First-principles data

Compound & Symmetry & System & Method & Calculated band gap [eV] & experiment \\
\hline
C10H6Te2 & P-1 & at 0.5 GPa & HSE06+D3 & 2.7 & - \\
sodium orthotantalate (Na3TaO4) & I-42m & - & DFT-HSE06 & 5.4 & - \\
Zr2VAl3 & R-3m & (0001)-layered antiferromagnetic order & DFT-r2SCAN & 0.0 & - \\
S & Pnnm & +1.6% biaxial strain in the (010) plane & evGW0@r2SCAN & 3.9 & unstrained S (orthorhombic, Fddd): band gap = 2.6 eV \\
C7H3F2N & P21/m & at 3 GPa & PBEsol0 & 4.9 & - \\
Ga2TaSbO8 & Cmmm & at 3 GPa & r2SCAN0 & 4.6 & - \\
magnesium hexaboride (MgB6) & Pm-3m & - & DFT-PBEsol & 0.0 & - \\
CaRuCuSi2 & I-4m2 & -1.5% biaxial strain parallel to (001), zero out-of-plane strain & DFT-HSE06 & 0.0 & - \\
In6AlAs7 & R3m & - & GW (G₀W₀@r2SCAN) & 0.6 & - \\
Zr3Ni4Ge4 & Immm & - & PBEsol+DMFT & 0.0 & - \\
CuAlTiSe4 & I-4 & - & optB88-vdW & 0.9 & - \\
Ta5Mn & Cmmm & (001) biaxial strain, ε = -4.5% & PBEsol+DMFT & 0.0 & - \\
Ni3AgSn2Sb & Cm & - & PBEsol+DMFT & 0.0 & - \\
TiPtGe & P4/nmm & - & DFT-r2SCAN & 0.0 & - \\
C12H10O2 & P21/c & - & HISS & 3.7 & - \\
Ba2ZrPdO6 & Fm-3m & - & DFT-PBEsol & 1.1 & - \\
Cs2HfClBr5 & I4mm & on the lattice of Cs2TiClBr5 & DFT-HSE06 & 4.4 & - \\
Sr3Al2O6 & R-3c & - & DD-r2SCANH & 5.6 & Sr3Al2O6 (Pa-3): band gap = 6.3 eV \\
Ba2Zn7Sn & P-4m2 & - & DFT-HSE06 & 0.0 & - \\
La6HfSc2 & C2/m & C2/m ordered phase, 67% dissimilar pairs & DFT-HSE06 & 0.0 & - \\
AuRhO2 & R-3m & - & DFT-HSE06 & 1.7 & - \\
Sr2ZrPt3Sb4 & P-4m2 & +2.4% biaxial strain parallel to (001), zero out-of-plane strain & DFT-PBEsol & 0.0 & - \\
SrCaNI & R-3m & - & BEEF-vdW & 2.1 & - \\
Mg2Sc6O & Fm-3m & at 1.5 GPa & DFT-HSE06 & 0.0 & - \\